First-principles data

LC-ωPBE-D3(BJ)/SMD//B3LYP-D4 run on Si–O bond cleavage by aqueous F⁻ in the low-k organosilicate cluster model Si(OSiH3)2(CH3)-OSiH3, 3 extra explicit H2O, [etchant] = 1 M, associative pathway (remark: this method missed its lab check) finished: Gibbs energy barrier at 25 °C (largest rise from the reactants or any minimum reached first) = 90.9 kJ/mol, log10 of the Eyring rate per bond in s⁻¹ (25 °C, 1 mol/L of etchant) = -3.1
ωB97M-V/SMD//B3LYP-D4 run on Si–O bond cleavage by aqueous OH⁻ in the low-k organosilicate cluster model Si(CH3)2(OH)-OSi(OH)3, 3 extra explicit H2O, [etchant] = 1 M, associative pathway (remark: this method missed its lab check) finished: Gibbs energy barrier at 25 °C (largest rise from the reactants or any minimum reached first) = 77.1 kJ/mol, log10 of the Eyring rate per bond in s⁻¹ (25 °C, 1 mol/L of etchant) = -0.7, log10 of the second-order Eyring rate constant per bond in L mol⁻¹ s⁻¹ (25 °C, dilute limit) = 3.6
ωB97M-V/C-PCM//B3LYP-D4 run on H3PO4-mediated Si–N bond cleavage in the Si(NH2)2F-NHSiH3 cluster model of SiN_x in water, 4 extra explicit H2O, [etchant] = 1 M, associative pathway (remark: this method missed its lab check; probably overstates the barrier, as another protonated group would leave first; ωB97M-V's Si-N barriers are far below those from measured etch rates) finished: Gibbs energy barrier at 25 °C (largest rise from the reactants or any minimum reached first) = 40.1 kJ/mol, log10 of the Eyring rate per bond in s⁻¹ (25 °C, 1 mol/L of etchant) = 5.8
LC-ωPBE-D3(BJ)/SMD//B3LYP-D4 run on breaking of the In-O bond in [In(OH)3-OSi(OH)3]⁻ (a model cluster for indium silicate) by H3PO4 in aqueous solution, pathway with the entering group first bound to the metal, at 1 M etchant with 3 more explicit waters (remark: this method missed its lab check; the metal has fewer neighbors than in many solids, so may react far more easily than its film; the metal may hold too few waters; ωB97M-V's barriers on metals are below measured ones; forms with a further bridge, which can be much lower, were left out) finished: Gibbs energy barrier at 25 °C (largest rise from the reactants or any minimum reached first, even off the path) = 36.2 kJ/mol, log10 of the Eyring rate per bond in s⁻¹ (25 °C, 1 mol/L of etchant) = 6.5
r2SCAN-D4/SMD//B3LYP-D4 run on breaking of the Si-O bond in a cluster model of SiO2, Si(OH)3-OSiH3, on reaction with HF2⁻ in the aqueous phase, 2 extra explicit H2O, [etchant] = 1 M, associative pathway (remark: this method missed its lab check) finished: Gibbs energy barrier at 25 °C (largest rise from the reactants or any minimum reached first) = 46.7 kJ/mol, log10 of the Eyring rate per bond in s⁻¹ (25 °C, 1 mol/L of etchant) = 4.6
LC-ωPBE-D3(BJ)/SMD//B3LYP-D4 run on aqueous cleavage of the Si-O bond of Si(OH)3-OH by acetic acid, with 3 extra explicit water molecules and 1 M etchant, via an associative route other than the lowest route identified (remark: this method missed its lab check) finished: Gibbs energy barrier at 25 °C (largest rise from the reactants or any minimum reached first) = 73.0 kJ/mol
LC-ωPBE-D3(BJ)/SMD//B3LYP-D4 run on F⁻-induced rupture of the Si–Si bond in the model silicon cluster SiH(SiH3)2-SiH3 in water with NH4⁺ present, 3 extra explicit H2O, [preassociated etchant] = 1 M, associative alternative to the lowest-energy path found (remark: this method missed its lab check; rough, as a constrained structure stands in for a saddle) finished: Gibbs energy barrier at 25 °C (largest rise from the reactants or any minimum reached first) = 139.2 kJ/mol
r2SCAN-D4/SMD//B3LYP-D4 run on the aqueous cleavage of the Si-N bond of SiF3-NHSiH3 (a cluster model of silicon nitride) by HF with H3O⁺, 3 further explicit waters, etchant at 1 mol/L, its parts already together, an alternative to the lowest path found, associative path (remark: this method missed its lab check; rough, as a constrained structure stands in for a saddle; the vibrations don't confirm a saddle; a structure keeps a stray imaginary mode; ωB97M-V's Si-N barriers are far below those from measured etch rates) finished: Gibbs energy barrier at 25 °C (largest rise from the reactants or any minimum reached first) = 59.4 kJ/mol
r2SCAN-D4/SMD//B3LYP-D4 run on the aqueous oxidation of the Si-Si bond of SiH2(SiH3)-SiH3 (a cluster model of silicon) by H2O2 with F⁻, 3 further explicit waters, etchant at 1 mol/L, its parts already together, multistep oxidation (remark: this method missed its lab check) finished: Gibbs energy barrier at 25 °C (largest rise from the reactants or any minimum reached first) = 66.8 kJ/mol, log10 of the Eyring rate per bond in s⁻¹ (25 °C, 1 mol/L of preassociated etchant) = 1.1
PBE0-D3(BJ)/SMD//B3LYP-D4 run on aqueous cleavage of the Ge-H bond of GeH(GeH3)2-H (a cluster model of germanium) by OH⁻ with N(CH3)4⁺, 3 more explicit waters, c(etchant) = 1 mol/L, etchant preassembled, direct reaction with no adduct, alternative to the lowest route found (remark: this method missed its lab check; ωB97M-V's barriers for Ge and SiGe are far above those from measured etch rates) finished: Gibbs energy barrier at 25 °C (largest rise from the reactants or any minimum reached first) = 117.8 kJ/mol
ωB97M-V/SMD//B3LYP-D4 run on H3O⁺-assisted cleavage of the Ge–O bond by HF in water for the Ge(OH)F2-OGe(OH)3 cluster model of GeO2, explicit solvation by 3 extra waters, 1 molar etchant in preassociated form, associative channel (remark: this method missed its lab check) finished: Gibbs energy barrier at 25 °C (largest rise from the reactants or any minimum reached first, even off the path) = 42.6 kJ/mol, log10 of the Eyring rate per bond in s⁻¹ (25 °C, 1 mol/L of preassociated etchant) = 5.3
r2SCAN-D4/SMD//B3LYP-D4 run on F⁻ attack on Si(OH)3-Cl in water with cleavage of the Si–Cl bond, 3 extra explicit H2O, [etchant] = 1 M, associative pathway (remark: this method missed its lab check) finished: Gibbs energy barrier at 25 °C (largest rise from the reactants or any minimum reached first) = 24.4 kJ/mol, log10 of the Eyring rate per bond in s⁻¹ (25 °C, 1 mol/L of etchant) = 8.5
r2SCAN-D4/SMD//B3LYP-D4 run on HF-induced splitting of Sn(OH)3-OSn(OH)3 (SnO2 model cluster) at its Sn–O bond under aqueous conditions, 4 additional explicit waters, etchant concentration 1 mol L⁻¹, via initial coordination of the entering ligand to the metal, not the lowest route located (remark: this method missed its lab check; the metal has fewer neighbors than in many solids, so may react far more easily than its film; the metal may hold too few waters; ωB97M-V's barriers on metals are below measured ones; forms with a further bridge, which can be much lower, were left out) finished: Gibbs energy barrier at 25 °C (largest rise from the reactants or any minimum reached first) = 60.9 kJ/mol
r2SCAN-D4/SMD//B3LYP-D4 run on aqueous-phase Si–N bond scission via acidic hydrolysis with H3O⁺ at the SiF2-NH site of a SiF2NH(SiH2NH)2 ring cluster representing silicon nitride, 3 extra explicit H2O, [etchant] = 1 M, associative pathway (remark: this method missed its lab check; ωB97M-V's Si-N barriers are far below those from measured etch rates) finished: Gibbs energy barrier at 25 °C (largest rise from the reactants or any minimum reached first) = 64.4 kJ/mol, log10 of the Eyring rate per bond in s⁻¹ (25 °C, 1 mol/L of etchant) = 1.5
PBE0-D3(BJ)/SMD//B3LYP-D4 run on HCl-mediated Si–N bond cleavage in the Si(OH)3-NHSiH3 cluster model of SiN_x in water, 3 more explicit waters, c(etchant) = 1 mol/L, etchant preassembled, direct reaction with no adduct, alternative to the lowest route found (remark: this method missed its lab check; ωB97M-V's Si-N barriers are far below those from measured etch rates) finished: Gibbs energy barrier at 25 °C (largest rise from the reactants or any minimum reached first) = 56.4 kJ/mol
r2SCAN-D4/SMD//B3LYP-D4 run on GeH(GeH3)2-SiH3 + H2O2 reaction in water (Ge–Si bond oxidation, cluster model of SiGe), concerted oxidation pathway, an alternative to the lowest one located, 3 additional explicit waters, etchant concentration 1 mol/L (remark: this method missed its lab check; ωB97M-V's barriers for Ge and SiGe are far above those from measured etch rates) finished: Gibbs energy barrier at 25 °C (largest rise from the reactants or any minimum reached first) = 86.6 kJ/mol